Simulation summary

Within transition-state theory on PBEsol with r2SCAN+rVV10's prefactor, an isolated Nb adatom at the A-type step (square microfacet) of Cu(111) (remark: the same calculation in r2SCAN+rVV10 missed its lab check on barriers; the adatom is metastable, as it's lower once it enters or rearranges the surface) is found to have a step-down hop rate per path at 25 °C of 1.8e-06 s⁻¹, a step-down hop rate per path at 100 °C of 0.0072 s⁻¹, a step-down hop rate per path at 250 °C of 94 s⁻¹ and a step-down hop rate per path at 400 °C of 18000 s⁻¹.

Within r²SCAN, a Si dangling bond (backed by two C and one N) with P substituted for the Si, near the interface of nitrided SiO2 on 4H-SiC(11-20) (d = 0.7 Å into 4H-SiC from interface 2) (remark: one site in one model; not checked against measurements) is found to have a passivation reaction energy (negative if exothermic) exchanging atoms with black P and Si (Fermi level at mid-gap of 4H-SiC) of 0.16 eV.

Within DD-r2SCAN, a F dopant on an O site paired with interstitial H (F_O–H_i) in ordered Hf0.5Zr0.5O2 (Pc, #7) (O site, 1 Hf + 2 Zr neighbours at a mean 2.11 Å, net moment 0 μB at charge 0 and 1 μB at charge -1) (remark: one charge is never the lowest (negative U); such values missed their lab check) is found to have an E(q = 0, Req of q = -1) − E(q = 0, Req of q = 0) of 0.93 eV, a SHR in charge state 0, from the geometry of charge state -1 of 27, an effective harmonic phonon energy of the q = 0 potential energy curve in the 0/-1 configuration coordinate diagram of 27 meV and an effective harmonic phonon energy of the q = -1 potential energy curve in the 0/-1 configuration coordinate diagram of 27 meV.

Within PBEsol ΔSCF on r2SCAN geometries, a Lu dopant on a Hf site paired with a W dopant on a Hf site (LuHf–WHf) in monoclinic hafnia (charge +1, atom: O with 1 W at 1.86 Å, 1 Hf at 2.19 Å and 1 Lu at 2.35 Å, 1.9 Å from the defect) (remark: such values missed their lab check) is found to have an O 1s binding energy shift with respect to the corresponding site in the pristine bulk of 0.80 eV and an O 1s BE shift referenced to the mean over O sites in the pristine host of 0.56 eV.

A Mg dopant on a Sn site (MgSn) in rutile stannic oxide (P42/mnm, #136) (orientation-averaged, net charge -1 e, 1 unpaired e⁻, free-carrier scattering not included) was studied in r2SCAN + T-matrix and Boltzmann transport (remark: this method missed its lab check on dopants that give free carriers; the defect's scattering is probably a little low; leaves out scattering by the defect's spin or reorientation; the change in the bonds probably reaches beyond the atoms calculated; sensitive to a small gap between the defect's levels), where its κL at 300 K with 1 × 10¹⁷ defects/cm³ equals 47.1 W m-1 K-1, its κ_lat(300 K) at a defect concentration of 1×10¹⁸ cm⁻³ equals 46.9 W m-1 K-1, its κL at 300 K with 1 × 10¹⁹ defects/cm³ equals 44.6 W m-1 K-1, its lattice thermal conductivity at 300 K for a defect concentration of 1 × 10²⁰ cm⁻³ equals 32.5 W m-1 K-1 and its phononic thermal conductivity at 300 K with 1 × 10²¹ defects per cubic centimetre equals 14.1 W m-1 K-1.

Within r²SCAN, Hf at the Ru(0001)/TiN(111) coincidence interface with Ti-terminated TiN (solute coverage 1 atom per 1.01 nm², 16:13 coincidence cell, 13.9° rotation, TiN strained 0.3% and 0.3%) (remark: this method missed its lab check; an idealized interface, with no sites tried inside the TiN; the conductor would break within itself first) is found to have an effect of solute on work of separation, per solute atom, Rice-Wang (positive = cohesion-enhancing, negative = embrittling), TiN-side fracture surface carrying the solute of 2.09 eV and a solute-induced change in the work of separation per unit area, with the solute left on the TiN fracture surface of 0.33 J/m2.

An O atom (bonded to 4 In; 3.25 Å from the defect) at an O vacancy (charge 0; the missing O was bonded to 3 In; nearest metals In at 1.7 Å, In at 2.0 Å, In at 2.2 Å, In at 3.2 Å and In at 3.3 Å) in amorphous oxide of In and Ga in the atomic ratio 2:1 was studied in r²SCAN (remark: not checked against measurements; a learned potential made the glass; with the core hole its sign may differ), where its initial-state O 1s core-level binding energy shift relative to the O average in the defect-free film equals 0.16 eV and its O 1s BE shift (initial state only, same atom, defective minus pristine) equals 0.04 eV.

The etch step (*N)(*O)2Si(NH2) + HF(g) → (*N)(*O)SiF(NH2) + *OH (HF breaking the Si-O back bond, with a neighbouring group of the surface as the proton's relay) on a-Si2N2O with coverages of 1.7 nm⁻² for NH2, 3.4 nm⁻² for OH and 3.4 nm⁻² for NH (fourfold-coordinated Si, initially 1.63/1.64 Å from its O neighbors and 1.71/1.72 Å from its N neighbors, 1.63 Å bond dissociates, 1.18 nm² simulation cell) was studied in HSE06-D3(BJ)//r2SCAN+rVV10 (remark: r2SCAN+rVV10 missed its lab check on barriers; its edge-sharing tetrahedra may be unusually reactive; one patch of a glass that a learned potential made; one site of one small amorphous model; the surface is metastable, as it has a lower form), where its ΔE‡ relative to the adsorbed reactants equals 1.90 eV, its transition-state energy minus the sum of the isolated reactant energies equals 0.98 eV and its backward activation energy Ea,b equals 1.19 eV.

Within DD-r2SCAN, an In dopant on a Ga site paired with a Zn dopant on a Ga site (InGa–ZnGa) in wurtzite gallium(III) nitride (P63mc, #186) (net magnetization 1 μB (q = 0), 0 μB (q = -1)) (remark: from an extrapolated curve; such values missed their lab check) is found to have an E(q = 0, Req of q = -1) − E(q = 0, Req of q = 0) of 0.34 eV and a SHR in charge state 0, from the geometry of charge state -1 of 8.9.

The band of the wag of CH2 bonded to C and Ir (mixed with the rock of CH3 bonded to C; one mode per cell) at the reacting site before the step Et* + H* → C2H6 (earlier: C2H6 dissociates at a bond to H) on clean Ir(111) surface (computational cell 1.0 nm² in area) was studied in rev-vdW-DF2 (remark: not checked against measurements), where its integrated IR absorption intensity per cell, polarised along the surface normal equals 6.4 km/mol.

The recoil ejection of TiH from the surface of surface obtained by adding 5.6 H atoms per nm² to the bare (100) face of TiN (TiH launched outward along the surface normal with 8.847 eV, all its atoms moving at one velocity, 4 Ti-N and 1 Ti-H surface bonds, Ti 2.19 Å below the highest atom, 0.71 nm² cell at 0 K, single run) was studied in r2SCAN molecular dynamics, where its restoring force on TiH at 102.74 fs equals 0.58 eV/Å and its restoring force on TiH at 131.24 fs equals 0.25 eV/Å.

A Si-on-C antisite paired with a Si-on-C antisite (SiC–SiC) in 4H-silicon carbide (4H polytype, charge +1, spin 1/2, on the hexagonal site of C and the hexagonal site of C, about Cs symmetry, nucleus: C with 4 Si at 1.81 to 1.92 Å, 3.21 Å from the atom with the most spin) was studied in PBEsol on HSE06 geometries, where its ¹³C isotropic hyperfine parameter a_iso equals 0.19 MHz, its dipolar ¹³C hyperfine coupling constant T (A∥ = a_iso + 2T) equals 2.72 MHz and its atomic spin population (Voronoi partitioning) equals 0.023 electrons.